Computed values

PBEsol run on Co2Pt3NiAu2 [P-1] finished: cell length a = 2.744 Å, unit cell dimension b = 4.652 Å, c-axis lattice parameter = 9.340 Å, D_calc = 17.17 g/cc, average nearest-neighbour interatomic distance = 2.552 Å, mean interatomic distance between gold and its 12 nearest neighbouring atoms = 2.789 Å
LDA run on In3AlNP3 [R3m], neutral aluminum vacancy defect (VAl) (site 2 of 2), 48-site supercell, all Δμ = 0 relative to the elemental phases (remark: doubtful: it includes the strain energy of another functional's geometry) finished: defect formation enthalpy ΔH_f = 3.37 eV
HSE06 run on Na5AgAs2 [C2/m] finished: calculated E_gap = 0.94 eV
r²SCAN run on Ba2PI [R-3m], neutral phosphorus-on-iodine antisite (PI), 28-atom host supercell finished: mean outward NN displacement Δr around the defect = -0.142 Å, largest host-atom relaxation distance = 0.143 Å